First-principles data

## TbPtSb (F-43m), C on Sb's site
HSE06 results
remark: 4f levels left out
transition level above valence band (0/-1): 0.01 eV
transition level below conduction band (0/-1): 0.80 eV

## bixbyite In2O3 (Ia-3), N on O's site next to interstitial H
r2SCAN results
remark: N_O–H_i(+6) is lower with its parts further apart; N_O–H_i(+6) may not be converged; N_O–H_i(+4) may not be converged; the host may rearrange around N_O–H_i(+6)
transition level above valence band (+6/+4): -0.59 eV

## hafnium dioxide (HfO2) (#29), O(i)
HSE06 results
remark: shallow levels aren't counted
lowest stable charge: -2 e

## Bi1 O11 Sr2 V3 (#2), F(O), site 2i at 0.08 0.26 0.97, in the growth that favours it most
r2SCAN with HSE06 band edges results
formation energy with Fermi level at valence band top (charge +1): -1.76 eV
formation energy with Fermi level at valence band top (charge 0): 1.12 eV